Calculated properties

With rev-vdW-DF2, we obtain for TaWSe2Te2 in P-6m2, hexagonal a mass density of 9.104 g/cm³, an average distance from each atom to its closest neighbor of 2.673 Å, a unit cell dimension a of 3.487 Å, a unit-cell edge length c of 13.48 Å and a mean Ta-site bond distance (CN = 6) of 2.615 Å.
With PBEsol, we obtain for MgCuO2 in R-3m, rhombohedral a mass density of 5.324 g/cm³, an average distance from each atom to its closest neighbor of 2.099 Å, a unit cell dimension a of 2.999 Å, a unit-cell edge length c of 14.40 Å and a mean Cu-site bond distance (CN = 6) of 2.123 Å.
Calculations on Pb3Zr2S7 in I4/mmm, tetragonal with PBEsol yield a mass density of 5.823 g/cm³, an average distance from each atom to its closest neighbor of 2.598 Å, a unit cell dimension a of 4.942 Å, a unit-cell edge length c of 24.02 Å and a d_avg (S site to first-shell neighbours) of 2.482 Å.
With PBE, we obtain for GaIn3O6 in Cm, monoclinic a mass density of 6.383 g/cm³, an average distance from each atom to its closest neighbor of 2.033 Å, a unit cell dimension a of 11.63 Å, a b-axis length of 3.299 Å, a unit-cell edge length c of 7.183 Å and an angle β between the conventional lattice vectors a and c of 105.6 °.
With r2SCAN, we obtain for WMoO6 in P4/mmm, tetragonal (P4/mmm-ordered, unlike-pair fraction 67%) a mass density of 5.683 g/cm³ and an average distance from each atom to its closest neighbor of 1.898 Å.
With PBE, we obtain for MgCdZnSe3 in P3m1, trigonal a mass density of 4.545 g/cm³, an average distance from each atom to its closest neighbor of 2.556 Å, a unit cell dimension a of 4.220 Å, a unit-cell edge length c of 10.40 Å and a mean Se-site bond distance (CN = 4) of 2.591 Å.
With LDA, we obtain for YSiGeNbSe8 in I-4m2, tetragonal a mass density of 5.149 g/cm³, an average distance from each atom to its closest neighbor of 2.382 Å, a unit cell dimension a of 8.659 Å, a unit-cell edge length c of 7.865 Å and a d_avg (Se site to first-shell neighbours) of 2.311 Å.
In the lab, BiSb (R-3m) shows a density of 8.392 g/cm³ (284.15 K, specific gravity of Bi-Sb alloy). With PBEsol, we obtain for BiSb in Fm-3m, cubic a mass density of 8.851 g/cm³, an average distance from each atom to its closest neighbor of 3.142 Å, a unit cell dimension a of 6.285 Å and a min. NN distance for Bi of 3.142 Å.
With PBE, we obtain for PdCoSi4 in P4/mmm, tetragonal a mass density of 5.338 g/cm³, an average distance from each atom to its closest neighbor of 2.359 Å, a unit cell dimension a of 3.810 Å, a unit-cell edge length c of 5.950 Å and a mean Pd-site bond distance (CN = 8) of 2.511 Å.
With PBEsol, we obtain for Ni3NCl3 in Pm-3m, cubic a mass density of 5.396 g/cm³, an average distance from each atom to its closest neighbor of 2.251 Å, a unit cell dimension a of 4.502 Å and a mean Ni-site bond distance (CN = 6) of 2.251 Å.
With rev-vdW-DF2, we obtain for NiZnPBr in R3m, rhombohedral a mass density of 5.741 g/cm³, an average distance from each atom to its closest neighbor of 2.460 Å, a unit cell dimension a of 3.468 Å, a unit-cell edge length c of 19.58 Å and a mean Ni-site bond distance (CN = 9) of 2.800 Å.
Calculations on ZrHfN2 in P-6m2, hexagonal with PBEsol yield a mass density of 10.67 g/cm³, an average distance from each atom to its closest neighbor of 2.258 Å, a unit cell dimension a of 3.143 Å, a unit-cell edge length c of 5.414 Å and a mean Hf-site bond distance (CN = 6) of 2.253 Å.
With PBEsol, we obtain for BiScO3 in Pnma, orthorhombic a mass density of 7.776 g/cm³, an average distance from each atom to its closest neighbor of 2.137 Å, a unit cell dimension a of 5.834 Å, a b-axis length of 7.992 Å, a unit-cell edge length c of 5.532 Å and a mean Bi-site bond distance (CN = 8) of 2.562 Å.
Calculations on NaScSTe in P21/m, monoclinic (Pm-ordered, unlike-pair fraction 56%) with PBE yield a mass density of 3.812 g/cm³ and an average distance from each atom to its closest neighbor of 2.772 Å.
With PBEsol, we obtain for ZrAlMo4N6 in P-3m1, trigonal a mass density of 8.205 g/cm³, an average distance from each atom to its closest neighbor of 2.132 Å, a unit cell dimension a of 2.862 Å, a unit-cell edge length c of 16.72 Å and a mean Al-site bond distance (CN = 6) of 2.027 Å.
With r2SCAN, we obtain for TiTaCo3Al3 in R-3m a mass density of 7.601 g/cm³, an average distance from each atom to its closest neighbor of 2.634 Å, a unit cell dimension a of 5.367 Å, a unit-cell edge length c of 12.78 Å and a mean Ta-site bond distance (CN = 12) of 2.659 Å.
As measured, CaMnC2O6 (R-3) has a density of 3.12 g/cm³ (kutnahorite, dolomite type, specific gravity) and a = 4.88, c = 16.36 Å (kutnahorite). With r2SCAN, we obtain for kutnahorite (CaMnC2O6) a mass density of 3.180 g/cm³, an average distance from each atom to its closest neighbor of 1.488 Å, a unit cell dimension a of 4.895 Å, a unit-cell edge length c of 16.24 Å and a mean Mn-site bond distance (CN = 6) of 2.177 Å.
With r2SCAN+D3(BJ), we obtain for SnNbS4 in P3m1, trigonal a mass density of 4.420 g/cm³, an average distance from each atom to its closest neighbor of 2.517 Å, a unit cell dimension a of 3.521 Å, a unit-cell edge length c of 11.89 Å and a mean Nb-site bond distance (CN = 6) of 2.502 Å.
With r2SCAN, we obtain for ScB3N4 in Cm, monoclinic a mass density of 3.219 g/cm³, an average distance from each atom to its closest neighbor of 1.550 Å, a unit cell dimension a of 17.60 Å, a b-axis length of 2.646 Å, a unit-cell edge length c of 5.915 Å and an angle β between the conventional lattice vectors a and c of 91.95 °.
With PBEsol, we obtain for Sr2TiTaO6 in P4/mmm, tetragonal a mass density of 6.647 g/cm³, an average distance from each atom to its closest neighbor of 2.126 Å, a unit cell dimension a of 3.967 Å, a unit-cell edge length c of 7.940 Å and a mean Ta-site bond distance (CN = 6) of 1.984 Å.
Calculations on Ga6P5As in P3m1, trigonal with PBEsol yield a mass density of 4.377 g/cm³, an average distance from each atom to its closest neighbor of 2.359 Å, a unit cell dimension a of 3.870 Å, a unit-cell edge length c of 18.96 Å and a mean Ga-site bond distance (CN = 4) of 2.370 Å.
With PBE, we obtain for LaYRu4Sb4 in C2/m, monoclinic a mass density of 8.529 g/cm³, an average distance from each atom to its closest neighbor of 2.746 Å, a unit cell dimension a of 11.93 Å, a b-axis length of 4.440 Å, a unit-cell edge length c of 8.867 Å and an angle β between the conventional lattice vectors a and c of 111.8 °.
Measurements on unstrained NiO (Fm-3m) find a density of 6.72 g/cm³ (298 K). With PBE, we obtain for NiO in Fm-3m (-3% biaxial strain in the (110) plane) a mass density of 6.810 g/cm³, an average distance from each atom to its closest neighbor of 2.043 Å, a shortest center-to-vertex distance in the O coordination polyhedron of 2.043 Å, a d_max from O to its first coordination shell of 2.113 Å and an ε_⊥ (normal to the (110) plane) of 3.518 %.
With PBEsol, we obtain for PtCoSi4 in R-3m, rhombohedral a mass density of 7.187 g/cm³, an average distance from each atom to its closest neighbor of 2.319 Å, a unit cell dimension a of 3.870 Å, a unit-cell edge length c of 19.58 Å and a mean Pt-site bond distance (CN = 8) of 2.476 Å.
Calculations on InScSe3 in P63/mmc with PBE yield a mass density of 4.821 g/cm³, an average distance from each atom to its closest neighbor of 2.683 Å, a unit cell dimension a of 4.369 Å, a unit-cell edge length c of 16.53 Å and a d_avg (Se site to first-shell neighbours) of 2.757 Å.
With r2SCAN, we obtain for half-Heusler TiCoSb (+2.4% strain applied along the [110] axis) a mass density of 7.489 g/cm³, an average distance from each atom to its closest neighbor of 2.516 Å, a shortest center-to-vertex distance in the Ti coordination polyhedron of 2.507 Å, a d_max from Ti to its first coordination shell of 2.581 Å and an average Poisson strain of -0.629 %.
Calculations on WMoN2 in P3m1, trigonal with PBEsol yield a mass density of 12.91 g/cm³, an average distance from each atom to its closest neighbor of 2.162 Å, a unit cell dimension a of 2.835 Å and a unit-cell edge length c of 22.74 Å.
With PBE, we obtain for TiSiO4 in P21/c, monoclinic a mass density of 4.166 g/cm³, an average distance from each atom to its closest neighbor of 1.811 Å, a unit cell dimension a of 5.262 Å, a b-axis length of 4.433 Å, a unit-cell edge length c of 5.214 Å and an angle β between the conventional lattice vectors a and c of 113.5 °.
With PBE, we obtain for Hf2ZrCrC4 in C2/m, monoclinic a mass density of 9.666 g/cm³, an average distance from each atom to its closest neighbor of 2.235 Å, a unit cell dimension a of 10.62 Å, a b-axis length of 3.246 Å, a unit-cell edge length c of 5.541 Å and an angle β between the conventional lattice vectors a and c of 99.46 °.
With PBE+D3(BJ), we obtain for ReSSe in R3m a mass density of 9.189 g/cm³, an average distance from each atom to its closest neighbor of 2.437 Å, a unit cell dimension a of 3.136 Å, a unit-cell edge length c of 18.93 Å and a mean Re-site bond distance (CN = 6) of 2.474 Å.
With PBEsol, we obtain for Pb2CoSe2Te in P3m1, trigonal a mass density of 8.843 g/cm³, an average distance from each atom to its closest neighbor of 2.712 Å, a unit cell dimension a of 3.760 Å, a unit-cell edge length c of 11.63 Å and a mean Co-site bond distance (CN = 6) of 2.480 Å.
When unstrained Cs2PtCl6 (Fm-3m) is measured, the density is 4.197 g/cm³. Calculations on vacancy-ordered double perovskite Cs2PtCl6 (ε_biax = -0.75% in the (001) plane) with PBEsol yield a mass density of 4.258 g/cm³, an average distance from each atom to its closest neighbor of 2.603 Å, a shortest center-to-vertex distance in the Cl coordination polyhedron of 2.322 Å, a d_max from Cl to its first coordination shell of 2.322 Å and an ε_⊥ (normal to the (001) plane) of 0.631 %.